[r²SCAN] Zn5CuNi (P4/mmm): free-carrier plasma frequency = 8.03 eV, root-mean-square Fermi velocity = 9.90 ×10⁵ m/s, electrical resistivity times electron MFP = 7.97 ×10⁻¹⁶ Ω m², plasma frequency along the direction where it is lowest = 7.60 eV, ħω_p (max) = 8.24 eV, product of bulk resistivity and mean free path (ρ_0λ) along the optimal axis = 7.68 ×10⁻¹⁶ Ω m²
[HSE] FeVO4 (Pnc2): calculated E_gap = 2.8 eV; vs measured: FeVO4 (P-1): optical gap = 2.1 eV
[r2SCAN+rVV10] CeS3 (Cmcm): ΔE_f = -1.6 eV atom⁻¹
[r²SCAN] IrRh2Nb3 (P4/mmm): EFG tensor eigenvalue V_zz for Rh = 4.27 ×10²¹ V/m², Rh quadrupolar asymmetry parameter η_Q = 0.00